Calculated properties

[LC-ωPBE-D3(BJ)/SMD//B3LYP-D4] the aqueous cleavage of the Ge-Si bond of GeH2(SiH3)-SiH3 (a cluster model of SiGe) by F⁻ with NH4⁺, 3 further explicit waters, etchant at 1 mol/L, its parts already together, direct path with no adduct (remark: this method missed its lab check; ωB97M-V's barriers for Ge and SiGe are far above those from measured etch rates): ΔG‡(25 °C, largest rise from reactants or any earlier minimum) = 185.3 kJ mol⁻¹, log10 of the reaction rate per bond in 1/s from the Eyring equation at 25 °C with the preassociated etchant complex at 1 M = -19.7
[RPBE-D3//r2SCAN+rVV10] SiH2Cl2 adsorbed on an isolated graphene sheet, coverage 0.77 per nm², intact (remark: not checked against measurements): binding energy to the surface (negative if bound) = -0.32 eV
[rev-vdW-DF2//r2SCAN+rVV10] EtSH adsorbed on 4H-SiC(0001), with one OH on each top Si atom, coverage 1.02 per nm², intact (remark: not checked against measurements; an idealized termination): binding energy to the surface (negative if bound) = -0.33 eV
[PBE0-D3(BJ)//ωB97X-D3(BJ)] gas-phase dissociative electron attachment e⁻ + GeMeI → GeMe + I⁻ (remark: not checked against measurements): thermodynamic threshold energy at 0 K = -0.02 eV